First-principles data

surface step Al(CH<sub>3</sub>)<sub>3</sub>(ads) → Al(CH<sub>3</sub>)<sub>2</sub>(ads) + CH<sub>3</sub>(ads) on Al/Ni-terminated NiAl(110) with a preadsorbed acac coverage of 2.4 nm⁻², 1.64 nm² cell, acac: acetylacetonate | RPBE//rev-vdW-DF2 | reverse activation barrier from the separately adsorbed products: 0.93 eV
decomposition of surface-bound IrH(PF<sub>3</sub>)<sub>4</sub> to surface-bound Ir(PF<sub>3</sub>)<sub>4</sub> and H on Ir(111) with 5.0 coadsorbed O atoms per nm², cell cross-section 1.61 nm^2 | optB88-vdW//rev-vdW-DF2 (remark: the same calculation in rev-vdW-DF2 missed its lab check on clean surfaces' barriers; a pose with a barely broken bond is lower; an adsorbed state may be short-lived; the saddle is mainly another motion than the bond's breaking) | reverse activation barrier from the separately adsorbed products: 0.11 eV